Simulation summary

Sr4SbAs in Cmcm | rSCAN (remark: doubtful: it includes the strain energy of another functional's geometry) | excess enthalpy over a mechanical mixture of I4/mmm Sr2Sb and I4/mmm Sr2As 14.80 meV per atom
Sr8SbAs3 in Amm2 | HSEsol | excess enthalpy over a mechanical mixture of I4/mmm Sr2Sb and I4/mmm Sr2As 8.685 meV per atom
Sr8Sb3As in Amm2 | HSEsol | excess enthalpy over a mechanical mixture of I4/mmm Sr2Sb and I4/mmm Sr2As 7.816 meV per atom